DFT results

Formula, Symmetry, Case, Functional, Remark, Result
monoclinic Zr₅As₂Te₄, #12, -, r2SCAN+rVV10, -, rigidity modulus 43 GPa; Young's modulus (Y) 108 GPa
hexagonal GaAuBa, #194, -, r2SCAN, -, rigidity modulus 15 GPa; Young's modulus (Y) 40 GPa
La3VO6, Cmc21, (221) surface, r2SCAN, -, E_surf 0.79 J/m^2
Co7NiSi16, Fm-3m, (111) surface, r2SCAN, "on the second side of (111), O next to Si, H to Co", r²SCAN barrier height ΔE‡ for dissociating adsorbed H₂O 0.33 eV; energy barrier for dissociating gaseous H₂O on the surface (r²SCAN) 0.05 eV; ETS for H₂O dissociation in r2SCAN 0.05 eV
monoclinic VTi₅C₃, #12, -, r2SCAN, -, mean atomic volume 12.8 Å³/atom
monoclinic CoFeSi₂, #4, -, r2SCAN, -, elongation of the Wulff shape 1.014; flatness of the equilibrium crystal habit 1.02; mean specific surface energy of the Wulff polyhedron 2.23 J/m^2; nanoparticle formation energy (size 5 nm) -0.209 eV per atom; particle sphericity from the Wulff construction 0.95
tetragonal WRh₂O₆, #136, -, HSE06, -, calculated lowest direct bandgap 1.34 eV
zircon-type LuVO4, I41/amd, (100) surface, r2SCAN+rVV10, -, electron affinity (semilocal DFT) 4.79 eV; VBM depth below vacuum (semi-local functional) 8.11 eV